crystal; symmetry; system; method; remark; result; measured
α-silver difluoride; Pbca, no. 61; 2D slab, 2 layers thick; rev-vdW-DF2; -; cleavage energy 0.5 J m-2; -
Heusler AlMn₂V; Fm3̄m, no. 225; (110) surface, 4.1 Å thick; DFT (r2SCAN); doubtful; surface energy per unit area 2.0 J m-2; -
TlInPb2I6; Amm2; -; AM05; -; volume per atom 41 Å³/atom; -
rock-salt magnesium selenide; Fm3̄m, no. 225; -; DFT-LDA; -; "Poisson's ratio (Hill) 0.222; longitudinal sound speed in the polycrystalline material 5.508 km s⁻¹; transverse elastic wave velocity in the polycrystal 3.292 km s⁻¹; θD from elastic constants 402.3 K"; -
2H-SSeW; -; 2D slab, 1L; DFT-LDA; doubtful; ionization energy 6.0 eV; -
tetradymite-type Bi₂SeTe₂; -; 2D slab, 2 layers thick; HSEsol; -; calculated energy gap 0.9 eV; bulk Bi2SeTe2 (R-3m): band gap = 0.3 eV
alpha-tin(II) sulfide; Pnma, no. 62; (010) surface, 6.0 Å thick; HSE06@PBE; -; calculated Eg^dir 1.520 eV; bulk SnS (orthorhombic, Pnma): smallest direct gap = 1.3 eV (approximate)
L11 CuNi; -; (112̄0) surface, 7.5 Å thick; EAM (force field); -; surface energy per unit area 2.8 J m-2; -
WMoTe4; -; Sb substituting for Mo in a sheet, 1 in 6; PET-OMat-S (machine-learned potential); -; substitution energy E_sub 2.1 eV; -
gamma-dimagnesium silicate; -; neutral V_Mg, 28-atom supercell; DFT (PBEsol); -; "average nearest-neighbor outward relaxation at the defect site 0.091 angstrom; maximum host-atom displacement 0.137 angstrom"; -
Ge3Si5; Pmm2; Sn substituting for Ge (site 1 of 3), 1 in 12; DFT (PBE); doubtful: it includes the strain energy of another functional's geometry; substitution energy E_sub 0.5 eV; -
Fe2CoNi; P4/mmm; (110) surface, 8.1 Å film; DFT (r2SCAN); doubtful: it includes the strain energy of another functional's geometry; surface energy per unit area 2.0 J m-2; -